DFT results

amorphous In-Zn-O with In:Zn = 1:3, Zn atom (neighbours O at 1.92, 1.95 and 1.99 Å; H at 1.61 Å; nearest metal Zn at 2.50 Å; 1.61 Å from the defect) at an O vacancy holding one H (charge +1; as H on metal; the missing O was bonded to 1 In and 3 Zn; nearest metals Zn at 1.7 Å, In at 2.1 Å, Zn at 2.2 Å, Zn at 2.5 Å and Zn at 3.1 Å) | r2SCAN (remark: such values missed their lab check; a learned potential made the glass) | C_Q (e²qQ/h) of ⁶⁷Zn 14.2 MHz | asymmetry parameter η of the electric field gradient tensor 0.73